First-principles data

* ZrTiMoPd [F-43m, cubic]: PBEsol C<sub>44</sub> 64.69 GPa, ν<sub>VRH</sub> 0.324, polycrystalline longitudinal sound velocity 5.574 km/s, polycrystalline transverse sound velocity 2.846 km/s, θ<sub>D</sub>^el 373.2 K
* TiSi<sub>2</sub>O<sub>6</sub> [Cc, monoclinic]: PBEsol average electron effective mass 5.71 m_0